Calculated properties

r2SCAN gives the Li-Mo-Fe compound Li4MoFe8 (I4/m, no. 87) a shear modulus of 34 GPa and a Young's modulus of 88 GPa.
r2SCAN gives the mercury titanium oxide HgTiO3 (P-1, no. 2) a shear modulus of 35 GPa and a Young's modulus of 92 GPa.